Simulation summary

Within r2SCAN+rVV10, Ti(OiPr)4 adsorbed on chlorinated monoclinic HfO2(-111), with 2.3 terminal Cl and 6.9 bridging Cl per nm² (molecularly adsorbed at 0.57 per nm²) is found to have a deformation energy of the surface of 0.02 eV, a deformation energy of the adsorbate of 0.06 eV, an interaction energy of the deformed adsorbate and surface of -1.05 eV and a nonlocal dispersion term of the adsorption energy of -0.75 eV.
Within r2SCAN+rVV10, RuCp2 adsorbed on AlN(10-10), with one OH on each top Al and one H on each top N (molecularly adsorbed at 1.08 per nm²) (remark: the surface is metastable, as it has a lower form) is found to have a deformation energy of the surface of 0.05 eV, a deformation energy of the adsorbate of 0.01 eV, an interaction energy of the deformed adsorbate and surface of -0.65 eV and a nonlocal dispersion term of the adsorption energy of -0.44 eV.